LAK on r2SCAN geometries run on amorphous In-Zn oxide (In:Zn = 1:3), Zn atom (bonded to 4 O; 2.58 Å from the defect) at interstitial H (charge -1; as H on metal; nearest metals Zn at 1.6 Å, Zn at 1.7 Å, Zn at 2.6 Å, Zn at 2.6 Å and Zn at 2.8 Å) (remark: such values missed their lab check; a learned potential made the glass; usually not the lowest form at this charge; includes a lasting rearrangement of the glass) finished: ⁶⁷Zn quadrupolar coupling constant C_Q = -22.1 MHz
r²SCAN run on corundum (aluminum oxide), H-C pair (H_i–C_O), charge +3, C1 symmetry, local vibrational mode: the highest of 4, mainly a stretch of C-H finished: change in harmonic wavenumber upon deuteration at the defect's H site = -889.6 cm-1, ν(H)/ν(D) (harmonic, H → D at the defect) = 1.367, harmonic isotopic shift Δν relative to ¹²C on ¹³C labeling of the defect's C atom = -8.5 cm-1